Formula & Space group & System & Method & Remark & γ$_{surf}$ [J m⁻²] \\
\hline
Rh4Cu & I4/m & (110) surface, 4.2 Å film & HISS & doubtful: it includes the strain energy of another functional's geometry & 2.71 \\